DD-PBE0 predicts that H interstitial in amorphous In-Sn-Zn-O (In:Sn:Zn = 3:1:2) (remark: a learned potential made the glass; the activation energy is too high, to judge by measurements on In-Ga-Zn oxides) has a std. dev. over samples of the long-range hopping barrier from the deepest site, charge +1 of 0.09 eV.

DD-PBE0 predicts that H interstitial in amorphous In-Ga-O (In:Ga = 1:2) (remark: a learned potential made the glass; the activation energy is too high, to judge by measurements) has a std. dev. over samples of the long-range hopping barrier from the deepest site, charge +1 of 0.19 eV.